DFT results

bare TiN(100), reaction [C6H4N3]* + Ru(EtCp)2 → EtCp* + [C6H4N3]Ru(EtCp)* (Ru(EtCp)2 = bis(ethylcyclopentadienyl)ruthenium) at a full inhibitor layer of benzotriazole (bound by benzotriazole → C6H4N3* + ½ H2; 5.0 per nm²), less one molecule per cell,, 1.78 nm² cell by r2SCAN+rVV10 (remark: not checked against measurements; from a constrained structure, not a true saddle) -> transition-state energy (relative to the separated reactants) 8.70 eV, activation barrier (from the adsorbed state) 9.38 eV
conversion of adsorbed CCHCHCHCCH2CH2CO and adsorbed oxygen into adsorbed CCHCHCHCCHCH2CO and adsorbed OH on Rh(211) by RPBE//rev-vdW-DF2 -> activation barrier from the separately adsorbed reactants 1.82 eV
amorphous In-Ga-Zn-O (In:Ga:Zn = 2:1:1), Ga atom (bonded to 4 O at 1.86 to 1.91 Å), pristine structure from quench run 2 by HSE06 on r2SCAN geometries (remark: such values missed their lab check; a learned potential made the glass) -> quadrupole coupling C_Q of ⁷¹Ga 21.7 MHz
bare W(110), reaction Al(iBu)3 → Al(iBu)2* + iBu* (Al(iBu)3 = triisobutylaluminium), 1.48 nm² cell by r2SCAN+rVV10 -> Al-C distance at the transition state (a bond that the reaction breaks) 2.49 Å, lower bound on the transition state's imaginary frequency 62 cm-1
zinc oxide, As atom occupying an O lattice site (AsO), charge state q = 0, spin S = 1/2, defect density 1×10²⁰ cm⁻³ by HSE06 (partly with r2SCAN force constants) + T-matrix and Boltzmann transport (remark: the same calculation in r2SCAN missed its lab check; leaves out scattering by the defect's spin or reorientation) -> lattice thermal conductivity at 300 K (perpendicular to c) 23.5 W/(m K), lattice thermal conductivity at 300 K (along c) 27.8 W/(m K)
the gas-phase dissociative electron attachment e⁻ + C2H3F → CHF=CH⁻ + H, parent molecule: fluoroethylene by ωB97M-V//ωB97X-D3(BJ) (remark: not checked against measurements) -> thermochemical threshold energy at 0 K 3.34 eV
α-cristobalite SiO2(101) with 4.9 single silanols per nm², reaction O-H* + SiH2(NEt2)2 → O-SiH(NEt2)2* + H2 (first ligand exchange), 1.63 nm² cell by HSE06-D3(BJ)//r2SCAN+rVV10 -> lowest unoccupied level of the slab (after the step, with any gaseous product gone, relative to vacuum) -0.87 eV
H-terminated AlN(0001) apart from the reaction site, reaction C2H5* → C2H5(g) (desorption of a radical) at a surface Al atom, 3/4 ML H, with an H-terminated Al neighbour, 1.00 nm² supercell by r2SCAN+rVV10 (remark: not checked against measurements) -> desorption energy 3.68 eV
a free-standing (011) film of 8 cation layers cut from polar orthorhombic (Pca21) Hf0.5Zr0.5O2, polar axis c, Hf and Zr in alternate planes, 1×2 cell, with 1 × (F⁻ added on the positive face and O replaced by F on the negative face) per 75 Å² cell by r2SCAN+rVV10 (remark: not checked against measurements; includes the effect of the field from its faces' net charge) -> excess stress per face along the cell's 5.25 Å edge (positive if tensile) -0.62 N/m, excess stress per face perpendicular to the cell's 5.25 Å edge (positive if tensile) 2.99 N/m, magnitude of the shear excess stress per face along the cell's 5.25 Å edge 1.27 N/m
dissociative electron attachment to gas-phase SnCl3(OAc) yielding rearranged SnCl2(OAc)⁻ and Cl by ωB97M-V//ωB97X-D3(BJ) (remark: not checked against measurements) -> thermochemical threshold energy at 0 K -0.28 eV
Si(100)-(2×1):H with one H per dimer atom, reaction Si-H* + Ru(EtCp)(dmpd) → Si-Ru(EtCp)* + Hdmpd (Ru(EtCp)(dmpd) = (2,4-dimethylpentadienyl)(ethylcyclopentadienyl)ruthenium), 1.18 nm² supercell, gas pressure 10 Pa by transition-state theory on HSE06-D3(BJ)//r2SCAN+rVV10 (remark: r2SCAN+rVV10 missed its lab check on sticking probabilities; crowded by its periodic images) -> log10 of the net rate per site in s⁻¹, ignoring competing reactions (150 °C) -11.9, log10 of the net rate per site in s⁻¹, ignoring competing reactions (250 °C) -9.7, log10 of the net rate per site in s⁻¹, ignoring competing reactions (350 °C) -8.2, log10 of the net rate per site in s⁻¹, ignoring competing reactions (450 °C) -7.1
wurtzite AlN with 4.17% Er on the cation sublattice, zero stress, single Al46Er2N48 SQS, homogeneous polarization switching via the nonpolar h-BN-like phase by HSE06 on r2SCAN+rVV10 geometries (remark: 4f levels left out) -> calculated band gap (at the transition state) 4.39 eV